Simulation summary

compound, symmetry, case, theory, result
NbPd7, I4/mmm, -, DFT-r2SCAN, "electrons per atom (filled shells, Nb 4d) 3.9; band centre from the Fermi level (filled shells, Nb 4d) -3.53 eV; electrons per atom (filled shells, Pd 4d) 9.3; band centre from the Fermi level (filled shells, Pd 4d) -2.96 eV"
BaCuO2, P63/mmc, -, DFT-r2SCAN, bulk over shear modulus 4.20; longitudinal sound speed 3.97 km/s; transverse sound speed 1.69 km/s; mean sound speed 1.91 km/s; Debye temperature 203 K; minimum lattice thermal conductivity 0.52 W/(m K)
KNa2YCl6, R3, -, r2SCAN+rVV10 shifted to the HSE06 gap, onset of direct absorption at 1 per μm 6.85 eV; theoretical onset above band gap 0.00 eV; onset of direct absorption at 10 per μm 6.91 eV; direct absorption at 589 nm 0.00 per μm; efficiency of an ideal solar cell 0.5 μm thick by direct absorption 0.0 %
K2NpSnSe4, P2/m, -, r2SCAN+rVV10, "sizes of spin moments (with spin-orbit coupling, Np) 2.96 μB"
Sr2AgAu3Sb4, P-4m2, -, r2SCAN+rVV10, states at the Fermi level 0.29 per eV per atom
CaZnO2, Pna21, -, DFT-r2SCAN, mean Bader charge (Ca) 1.54 e; mean Bader charge (Zn) 1.24 e; mean Bader charge (O) -1.39 e
Cr2C, P-31m, -, DFT-r2SCAN, formation energy 0.02 eV per atom
K3Y3ZrS8, R-3m, -, DFT-HSE06, theoretical band gap 2.79 eV
Ni2CoSe4, P-1, -, DFT-r2SCAN, resistivity times mean free path along worst axis 50.4 ×10⁻¹⁶ Ω m²
Ca2LaPd4Ga2, C2/m, -, DFT-r2SCAN, states at the Fermi level per eV per atom of its element (Ca 3d) 0.28; states at the Fermi level per eV per atom of its element (La 5d) 0.73; states at the Fermi level per eV per atom of its element (La 4f) 0.097; states at the Fermi level per eV per atom of its element (Pd 4d) 0.17; states at the Fermi level per eV per atom of its element (Ga 4s) 0.049; states at the Fermi level per eV per atom of its element (Ga 4p) 0.72
Na2NpI6, R-3, -, r2SCAN+rVV10, "sizes of spin moments (with spin-orbit coupling, Np) 3.00 μB"
urea (CH4ON2), -, -, r2SCAN+rVV10, electron effective mass 0.77 electron masses
Fr2ThI6, Fm-3m, -, r2SCAN+rVV10, electron density of states mass 7.6 m_e; effective density of conduction states at 300 K 5.3e+20 per cm³; distance to the next conduction band 0.00 eV; hole mass 1.2 m_e; hole density of states mass 5.1 m_e; effective density of valence states at 300 K 2.9e+20 per cm³
HfTi3Rh2, P4mm, -, DFT-r2SCAN, states at the Fermi level per eV per atom of its element (Hf 5d) 0.40; states at the Fermi level per eV per atom of its element (Ti 3d) 0.47; states at the Fermi level per eV per atom of its element (Rh 4d) 0.24
Sr3NiIrO6, R-3c, -, r2SCAN+U, mean Bader basin volume (Sr) 15.9 Å³; mean Bader basin volume (Ni) 10.9 Å³; mean Bader basin volume (Ir) 11.6 Å³; mean Bader basin volume (O) 13.0 Å³
BaLaTcN4, P21/m, -, DFT-HSE06, theoretical least direct gap 2.88 eV; theoretical band gap with spin-orbit coupling 2.84 eV
Zr2FeZn, P4/mmm, -, DFT-r2SCAN, resistivity times mean free path along worst axis 18.0 ×10⁻¹⁶ Ω m²; spin polarisation of current 53 %
C4H10Sb, P-1, 121Sb Mössbauer spectrum, r2SCAN+rVV10, mean isomer shift against InSb -0.70 mm/s
K4NaF5, R-3m, -, DFT-HSE06, theoretical least direct gap 8.19 eV; theoretical band gap with spin-orbit coupling 8.19 eV
V4W2Al3, P-1, -, DFT-r2SCAN, states at the Fermi level per eV per atom of its element (V 3d) 0.84; states at the Fermi level per eV per atom of its element (W 5d) 0.38; states at the Fermi level per eV per atom of its element (Al 3p) 0.095
RbK3Ag2Sb2, Pm, -, DFT-HSE06, theoretical band gap 1.69 eV
Y15HfO24, C2, -, DFT-r2SCAN, mean Bader basin volume (Y) 13.2 Å³; mean Bader basin volume (Hf) 10.7 Å³; mean Bader basin volume (O) 16.0 Å³
Sc2Pd4ZnIn, R-3m, -, DFT-r2SCAN, shear modulus 36.0 GPa; Young's modulus 99.1 GPa; Poisson ratio 0.38; density 8.70 g/cm³; hydrostatic bulk modulus 133 GPa; universal anisotropy index 2.4
Ti5Co6In, Cmmm, -, DFT-r2SCAN, states at the Fermi level 0.36 per eV per atom
AlVAsO6, P42nm, -, r2SCAN+U, distance to the next valence band of its spin 0.05 eV
BaAg2GeTeS3, P1, -, r2SCAN+rVV10, nearest neighbours (Ge–S) 2.22 Å; nearest neighbours (Ag–S) 2.46 Å; nearest neighbours (Ge–Te) 2.58 Å; nearest neighbours (Ba–S) 3.28 Å
Ca2CoNb2O8, C2/c, -, r2SCAN+U, other spins edge below the valence band top 0.20 eV; other spins edge above the conduction band bottom 0.24 eV
AgBiSF2, Cmcm, -, r2SCAN shifted to the HSE06 gap, refractive index at long wavelengths 2.22; electronic permittivity 4.92; refractive index at 589 nm 2.32; birefringence at long wavelengths 0.188; birefringence at 589 nm 0.238; Abbe number 15
Sr2Pt3Zn4Al, P-4m2, -, DFT-r2SCAN, states at Fermi level with spin-orbit coupling 0.40 per eV per atom
HfZr5Rh6, C2/m, -, DFT-r2SCAN, nearest neighbours (Hf–Rh) 2.71 Å; nearest neighbours (Zr–Rh) 2.72 Å
Mg2Ga13, R-3m, -, DFT-r2SCAN, width of hyperbolic range 0.00 eV; mean interband ε2 from 800 to 2500 nm 73
Bi3NF6, Pbcm, -, r2SCAN shifted to the HSE06 gap, refractive index at 589 nm (along a) 2.02; refractive index at 589 nm (along b) 2.09; refractive index at 589 nm (along c) 2.00